{"formula": "N4Nb3Ta", "sg": "Imm2", "xc": "BLYP", "density of states within about 0.2 eV of the Fermi level [states/eV per atom]": 0.195}
{"formula": "MoSe2", "sg": "Cm", "xc": "PBE+D3(BJ)", "volume [Å³ per atom]": 19.7}
{"formula": "HfZr(11-20) slab", "sg": "P-6m2", "case": "7.9 Å thick", "xc": "PET-OMat-S (machine-learned potential)", "surface energy [J/m²]": 1.75}
{"formula": "Ga3N4Y", "sg": "P3m1", "case": "Ge_{N} center (site 1 of 4), Ge doping level: 6.25%", "xc": "DFT (PBEsol)", "calculated gap between filled and empty levels [eV]": 0.000}
{"formula": "ceria (CeO2)", "case": "O_{i}^× center, 24-atom simulation cell", "measured": "undoped CeO2 (cubic, Fm-3m): band gap = 3.2 eV", "xc": "hybrid DFT (HSE06)", "calculated widest gap near the Fermi level [eV]": 3.397, "calculated gap between filled and empty levels [eV]": 3.397}
{"formula": "GaInSe2", "sg": "P3m1", "case": "2D slab, 4L", "xc": "PBE+D3(BJ)", "mean distance to the nearest neighbour [Å]": 2.571, "height between the outermost atoms [Å]": 29.53, "mean spacing of the layers [Å]": 8.136}
{"formula": "CdHgSeTe", "sg": "P3m1", "xc": "PET-OMat-S (machine-learned potential)", "bulk modulus [GPa]": 37}
{"formula": "C2NTaZr2", "sg": "I4/mmm", "case": "H_{i}^× center, 30-atom simulation cell", "xc": "DFT (PBEsol)", "density of states within about 0.4 eV of the Fermi level [states/eV per atom]": 0.269}
{"formula": "GaIn3SSe3", "sg": "P3m1", "case": "Sb_{Se} center (site 2 of 3), with 16.7% antimony and -1.5% equibiaxial strain parallel to (0001) in the ordered crystal's frame", "xc": "r2SCAN+D3(BJ)", "remark": "doubtful", "net spin moment of the cell [μB]": 0.290, "largest spin moment on one atom [μB]": 0.100}
{"formula": "AlGaO3(11-20) slab", "sg": "R3c", "case": "4.9 Å thick", "xc": "MACE-MPA-0 (machine-learned potential)", "surface energy [J/m²]": 1.49}
{"formula": "Bi2InSbTe6", "case": "Pb substituting for Bi (site 2 of 2) in a sheet, 1 in 4", "xc": "DFT (PBE)", "remark": "doubtful: it includes the strain energy of another functional's geometry", "substitution energy [eV]": 0.26}
{"formula": "I6Na2Re", "sg": "R-3", "xc": "DFT (LDA)", "hole mass (harmonic mean over directions) [m_e]": 1.912, "largest spin moment on one atom [μB]": 2.050}
{"formula": "Ge4Si2Ta3(001) slab", "sg": "C222", "case": "13.3 Å thick", "xc": "DFT (PBE)", "remark": "doubtful: it includes the strain energy of another functional's geometry", "surface energy [J/m²]": 1.67}
{"formula": "AuNa2(101) slab", "sg": "I4/mcm", "case": "8.7 Å thick", "xc": "DFT (LDA)", "work function [eV]": 3.03}
{"formula": "CrO4Ta", "sg": "Cmmm", "case": "Ta_{Cr}^× center, in-plane biaxial strain of -3%, (001)-oriented ({001} in the tetragonal setting), supercell size 24 atoms", "xc": "DFT (PBE)", "mean outward shift of the defect site's first shell of neighbours [Å]": 0.013, "largest shift of a host atom [Å]": 0.102}
{"formula": "Cd4SSe2Te", "sg": "P3m1", "case": "Hg_{Cd} center (next to 1 S and 3 Se), 1 out of 16", "xc": "DFT (PBEsol)", "substitution energy [eV]": 0.79}
{"formula": "Si7Sn", "sg": "P3m1", "case": "Va_{Si}^× center (site 1 of 7), 32-atom simulation cell", "xc": "DFT (PBEsol)", "mean outward shift of the defect site's first shell of neighbours [Å]": -0.088, "largest shift of a host atom [Å]": 0.398}
{"formula": "eta-MgZn2", "sg": "P6_3/mmc", "case": "Pb_{Mg} center, 1 out of 12", "xc": "DFT (PBEsol)", "substitution energy [eV]": 1.08}
{"formula": "InSb", "sg": "P3m1", "case": "Ge_{In} center, 1 out of 18", "xc": "r2SCAN+D3(BJ)", "calculated gap between filled and empty levels [eV]": 0.000}
{"formula": "AsIn2P", "sg": "R3m", "case": "Va_{P}^× center, 28-atom simulation cell", "xc": "r2SCANh", "remark": "doubtful", "net spin moment of the cell [μB]": 1}
{"formula": "Ge2N4Si", "sg": "P2_1/m", "case": "Al_{Ge} center (site 2 of 2), 1 out of 8", "xc": "DFT (PBEsol)", "substitution energy [eV]": -1.01}
{"formula": "Ge5Sn3", "sg": "Cm", "xc": "PET-MAD-S 1.6 (machine-learned potential)", "volume [Å³ per atom]": 27.8}
{"formula": "InN4Sc2Y(100) slab", "sg": "I4/mmm", "case": "11.6 Å thick", "xc": "RPBE", "remark": "doubtful: it includes the strain energy of another functional's geometry", "surface energy [J/m²]": 0.75}
{"formula": "GaAl3O6", "sg": "Cm", "case": "P substituting for O (site 1 of 6), 1 in 18", "xc": "DFT (PBEsol)", "net spin moment of the cell [μB]": 1, "largest spin moment on one atom [μB]": 0.273}